Q: What does rev-vdW-DF2//r2SCAN+rVV10 give for the ligand transfer F* + Zn(CH3)2 → CH3* + ZnF(CH3), which hands CH3 to a top Al atom (originally bonded to 6 F) on α-AlF3(01-12) at the hexacoordinated surface site (1.92 nm² slab cell) (remark: r2SCAN+rVV10 missed its lab check on barriers; a higher saddle may lie on the way; a lower path may exist; the barrier may be largely the molecule's release from another site; the saddle may be that of another motion)?
A: The activation barrier (from the adsorbed state) is 1.91 eV, the transition-state energy (relative to the separated reactants) is 1.05 eV, the reverse barrier (from the adsorbed products) is 0.22 eV and the overall barrier (largest rise from any state to a later one, desorption included) is 1.91 eV.

Q: What does DFT-HSE06 give for iron replacing silicon in beta-silicon nitride (No. 176) (charge 0, spin 2, about Cs symmetry, nucleus: Si with 4 N at 1.73 Å, 3.05 Å from the atom with the most spin) (remark: the ground state is unsure)?
A: The net spin on the atom (in its Voronoi cell) is 0.012 electrons, the net s spin on the atom (in its PAW sphere) is 0.002 electrons, the net p spin on the atom (in its PAW sphere) is 0.004 electrons and the net d spin on the atom (in its PAW sphere) is 0.003 electrons.